At the PBEsol level, trigonal SiGe (P3m1, No. 156) (at 1 GPa) shows an a-axis lattice constant of 3.907 Å, a c of 12.81 Å, a ρ of 3.951 g/cc, a ⟨dNN⟩ of 2.376 Å, a smallest first-neighbour distance of germanium of 2.393 Å and a first-shell Ge bond distance (max.) of 2.458 Å.
According to PBE, cubic In3SrNaP4 (P-43m, No. 215) (remark: doubtful: the gap is so narrow that the bands may be inverted) has a harmonic average of the effective mass of holes over crystal directions of 0.153 mₑ.
According to PET-OMAD-S+D3(BJ) (machine-learned potential), hexagonal Cs2Te (cesium telluride) (P63/mmc, No. 194) has an average volume per atom of 42.0 A^3/atom.
According to PBEsol, tetragonal Al3Pd3Sc2 (P-4m2, No. 115) (+2.25% biaxial strain in the (001) plane) has a relative change in the (001) interplanar spacing of -2.890 %.
At the PBEsol level, triclinic GaScGeSiO7 (P1, No. 1) (remark: doubtful) shows a harmonic average of the effective mass of holes over crystal directions of 2.934 mₑ.
According to mBJ, rhombohedral YAgO2 (R-3m, No. 166) has a harmonic average of the effective mass of holes over crystal directions of 1.401 mₑ.
At the PBEsol level, a 2D form of In2SbI shows an electron effective mass of 0.09 mₑ.
According to PBEsol+U, monoclinic FeMnP2O6 (Cm, No. 8) has a magnetization M of 0.93 Bohr magnetons per atom.
At the PBE+D3(BJ) level, brucite (MgH2O2) (+4.5% shear strain between [0001] and [1-100]) (remark: without LO-TO splitting) shows an ω_max(Γ) of 3749 cm-1. Measurements on unstrained MgH2O2 (brucite, P-3m1) find a highest zone-centre phonon of 3698 cm⁻¹ (A2u O-H stretching mode, IR-active).
According to r2SCAN, TiFeH2 (Cmmm) has a density of states within about 0.4 eV of the Fermi energy of 0.407 states/eV per atom and a largest on-site spin moment of 1.914 μB.
According to r2SCAN, W2V2Ge3Si5 (Pm) has a ⟨d⟩ from the V site to its 10 NNs of 2.609 Å.
According to MACE-MPA-0 (machine-learned potential), trigonal Ti5SiC6 (P31m, No. 157) has a frequency of the lowest Γ-point optical mode (negative values denote imaginary frequencies) of 174.5 cm-1.